Formula  Symmetry  System  Method  Remark  Result
a-InGaZnO4 (low density, 5.53 g/cc)  -  In atom (bonded to 5 O and 1 H; to 6 O without the defect; 2.03 Å from the defect) at an O vacancy holding one H (charge +1; as H on metal; the missing O was bonded to 3 In and 1 Ga; nearest metals Ga at 1.9 Å, In at 2.3 Å, In at 2.4 Å, In at 2.5 Å and In at 3.0 Å)  r2SCAN  such values missed their lab check, which had only other elements; a learned potential made the glass  C_Q (e²qQ/h) of ¹¹⁵In 150 MHz; EFG asymmetry parameter η 0.20
unsupported (101) nanosheet comprising 6 cationic layers of t-HfO2 (P42/nmc)  -  planes indexed in a 3.6 Å × 3.6 Å × 5.2 Å cell, no surface passivation, 1 substitutional Ca (Hf site, 2nd cation layer) and 1 vacant O site per 45 Å² cell  r2SCAN+rVV10  not checked against measurements; the doped film is only metastable  average ECN of Ca 7.7; mean Ca–ligand bond length 2.379 angstrom; mean QTAIM charge of Ca 1.60 e; distance from the O vacancy to the nearest Ca atom 4.03 angstrom; mean per-bond change in bond vector at large distances from the dopants 0.03 angstrom
Si2N2O  Cmc21  N on O's site next to N on O's site, charge 0, atom: N with 1 N at 1.57 Å and 2 Si at 1.75 to 1.76 Å, part of the defect  r2SCAN  -  N Bader charge q (ground state) -1.55 e; change in N Bader charge relative to the perfect crystal 0.76 e
ion-pair production in the gas phase (e + HfF2Cl → HfF2⁺ + Cl⁻ + e)  -  -  ωB97M-V//ωB97X-D3(BJ)  not checked against measurements  thermodynamic threshold (T = 0 K) 9.18 eV
the gas-phase reaction ZnH(NiPr2) → ZnH2 + iPrN=CMe2  -  -  PBE0-D3(BJ)  not checked against measurements  enthalpy of activation at 298 K (one step) 156.7 kJ/mol; molar entropy of activation for one step at 298 K and 1 bar -5 J/(mol K)
amorphous SiO2 surface bearing 4.1 OH groups per nm²  -  reaction O-[C3H9Si]* + Ru(acac)3 → O-Ru(acac)2* + [C3H9Si]acac (Ru(acac)3 = tris(acetylacetonato)ruthenium) at a full inhibitor layer of (dimethylamino)trimethylsilane (bound by SiMe3(NMe2) + H* → SiC3H9* + C2H7N; 2.8 per nm²), less one molecule per cell,, simulation cell cross-section 1.45 nm²  r2SCAN+rVV10  one patch of a glass that a learned potential made; the slab has a lower form  shorter reacting Si-O distance at the transition state 1.91 angstrom; d_long(Si-O) of the reacting pairs at the TS 2.05 angstrom; d(Ru–O)_TS, shortest of 3 reacting pairs 2.08 angstrom; reacting Ru-O distance at the transition state, longest of 3 2.70 angstrom
4-atom Ta cluster on clean beta-phase Mo2N(001)  -  lowest total energy among the structures sampled, no cluster-surface reaction  PBEsol  the same calculation in r2SCAN+rVV10 missed its lab check; rests on an intact structure that is metastable against reacting with the surface  Eb/n relative to isolated adatoms (positive = attractive) 0.69 eV; dissociation energy for loss of one atom as an isolated adatom 1.54 eV; formation energy per atom relative to the bulk metal 1.18 eV; Eb/n relative to isolated gas-phase atoms (positive = bound) 7.75 eV; fragmentation energy, N → 2 + 2 atoms, both fragments adsorbed 1.89 eV
CH2CCHCH* + O* → CH2CCHC* + OH* step on the (111) surface of Rh  -  -  harmonic transition-state theory on RPBE//rev-vdW-DF2  -  log10 of the forward rate constant in s⁻¹ at 200 °C, per site at unit coverages -0.1; log10 of the forward rate constant in s⁻¹ at 300 °C, per site at unit coverages 2.2; log10 of the forward rate constant in s⁻¹ at 400 °C, per site at unit coverages 3.9; log10 of the reverse rate constant in s⁻¹ at 300 °C, per site at unit coverages 4.7
amorphous Ta2O5 surface bearing 4.7 OH groups per nm²  -  reaction MoOCl4 → MoOCl3* + Cl* (with one of the surface's O pulled off it and onto the Mo), lateral cell area 1.27 nm², under 10 Pa of gas  transition-state theory on rev-vdW-DF2//r2SCAN+rVV10  this method missed its lab check on sticking probabilities; a lower path may exist; includes a surface proton's move; one patch of a glass that a learned potential made; the slab has a lower form; with estimated vibrations  log10 k_fwd (k_fwd in s⁻¹, adsorbed reactant) at 250 °C 8.1
Σ11 (441)/(-2-25)[1-10] asymmetric tilt grain boundary in rock-salt MgO  -  -  PBEsol  not checked against measurements  specific grain boundary energy 2.515 J/m2
180° polarization domain wall with (110) as its wall plane in ferroelectric tetragonal BaTiO3  -  with a and b clamped to SrTiO3  r2SCAN+rVV10  not checked against measurements  domain wall energy 21.3 mJ/m²; domain-wall motion barrier per unit wall area 53.3 mJ/m²; change in polarization across the domain wall 86.8 μC/cm²; expansion normal to the domain wall 0 pm; largest Bloch-like polar displacement in the wall 0.000 Å
Cl_S in free-standing monolayer 2H-WS2 under 2% biaxial compressive strain  -  -  HSE06  not checked against measurements  neutral formation energy from Cl2 gas and α-S 1.85 eV